DFT results

At the PBE level, Si8 Ta1 Ti2 Zr1 (C222) shows a N(E) within ~0.4 eV of EF of 0.290 states/eV per atom.

At the PBEsol level, inverse Heusler Mn2CoAl (F-43m) (+2.4% biaxial strain in the (001) plane, other dimensions held) (remark: doubtful) shows a lowest zone-centre optic mode frequency (negative when imaginary) of 233.1 1/cm.

At the PBEsol level, Si1 Sn3 (P-4m2) shows a volume per atom of 30.7 A^3/atom.

At the PBE level, Br6 K2 Pt1 (Fm-3m) (at p = 2 GPa) shows a volume per atom of 29.2 A^3/atom.

At the PBE level, Si2 Sn1 (C2/m) (uniaxially strained by +2% along [001], zero transverse strain) shows a N(E) within ~0.4 eV of EF of 0.164 states/eV per atom, a strain energy per atom of 3.302 meV atom⁻¹ and a σ (uniaxial, tension positive) of 2.053 GPa.

At the PBE level, Fe1 Si1 (P63/mmc) shows a formation energy from the elements of 0.25 eV/atom. Experiment gives Fe1 Si1 (P213) a formation enthalpy of -78.9 kJ/mol (298 K).

At the r2SCAN+rVV10 level, Mo1 Se1 Te1 (P-6m2) (applied [11-20]–[0001] shear of +3%) shows a theoretical direct gap Eg,dir of 0.539 eV.

At the PBE level, KNaNiF4 (Fmm2) (+1% biaxial strain in the (110) plane) shows a net spin moment of 0.00 μB per atom.

According to PBEsol, Ca1 Nb2 O6 (P42/mnm) (-3.6% (001) biaxial strain) has a theoretical direct gap Eg,dir of 2.462 eV.

At the PBEsol level, Al1 Ga1 O3 (R3c) (+1% (11-20) biaxial strain) shows a volume per atom of 9.2 A^3/atom.

According to PBEsol, As2 Cl2 Nb1 V1 (P2/m) (+3% (010) biaxial strain, out-of-plane dimension fixed) (remark: doubtful: the average over energy may be far from the value at the Fermi level itself, and can even change the other way) has a N(E) within ~0.4 eV of EF of 0.456 states/eV per atom.

According to optB88-vdW, SrPbTi2O6 (P4/mmm) (on the lattice of SrPbSn2O6) (remark: doubtful) has a conduction-band effective mass of 0.69 m_0.